Simulation summary

clean (111) surface of rhodium, surface Rh atom (bonded to 9 Rh, and to Cl and Si of the adsorbate; 0.1 Å above the adsorbate-free surface's top heavy atom) beside intact adsorbed SiCl2, coverage 1.01 per nm² by r2SCAN ΔSCF on r2SCAN+rVV10 geometries (remark: its lab check passed, but had no case like this; at best metastable, as a reacted form is lower) => Fermi-referenced Rh 3d5/2 XPS binding energy calibrated to a single measured peak 306.93 eV, Rh 3d5/2 chemical shift referenced to the substrate's own Rh 3d5/2 line -0.28 eV, initial-state contribution to the Rh 3d5/2 core-level shift relative to the substrate peak -0.36 eV, final-state contribution to the Rh 3d5/2 core-level shift relative to the substrate peak 0.08 eV